When rock-salt SnSb (Fm3̄m, No. 225) is calculated with phonons alone in r2SCAN, at 300 K, the electron mean free path λ at room temperature (r2SCAN) is 9.9 nm. When hexagonal La₂SiI (P6₃/mmc, No. 194) is calculated with phonons alone in r2SCAN, at 300 K, the electron mean free path λ at room temperature (r2SCAN) is 6.4 nm.